Simulation summary

When vacancy-mediated La diffusion in Ta2N [P-31m, no. 162] (substituting for Ta, as a complex with a vacant Ta site) is calculated with DFT-r2SCAN, the Bader atomic charge of lanthanum in the transition-state configuration is 1.13 e, the magnetic moment of La at the transition state is 0 μB, the defect relaxation volume in the saddle-point configuration is 9.8 Å³, the minimum La-N distance at the transition state is 2.37 Å and the minimum La-Ta distance at the transition state is 2.98 Å.
When vacancy-mediated La diffusion in NbB2 [P6/mmm, no. 191] (substituting for Nb, as a complex with a vacant Nb site) is calculated with DFT-r2SCAN, the Bader atomic charge of lanthanum in the transition-state configuration is 1.23 e, the magnetic moment of La at the transition state is 0 μB, the defect relaxation volume in the saddle-point configuration is 16.4 Å³, the minimum La-B distance at the transition state is 2.52 Å and the minimum La-Nb distance at the transition state is 3.09 Å.
When the vacancy-Al pair (Va_O–Al_La) in hexagonal La2O3 [P-3m1, no. 164] (q = 0, 4-fold coordinated O site, host O–La bond lengths 2.37–2.45 Å) is calculated with DFT-r2SCAN, the Bader atomic charge at a single La site (distance to defect centre: 3.8 Å) is 2.09 e, the avg. Bader charge (2 La sites, 3.9 Å from defect center) is 2.08 e, the Bader atomic charge at a single O site (distance to defect centre: 4.4 Å) is -1.41 e and the avg. Bader charge (2 La sites, 5.6 Å from defect center) is 2.08 e.
We ran DFT-r2SCAN on La on Nb's site in Nb2N [P-31m] and found that its Bader charge on La is 1.05 e, its La site moment, m(La) is 0 μB, its relaxation volume ΔV_rel is 12.2 Å³ and its closest La-N contact is 2.36 Å.
We ran DFT-r2SCAN on an extra La atom in amorphous Ti38B25N37 (relaxed from the largest voids, mean over sites) (remark: a learned potential made the glass) and found that its net atomic charge of La at its resting site from Bader analysis is 1.73 e, its atoms-in-molecules (AIM) volume of La at its stable site is 18.5 Å³, its magnetic moment of La at rest is 0 μB and its equilibrium distance between La and the closest atom is 2.38 Å.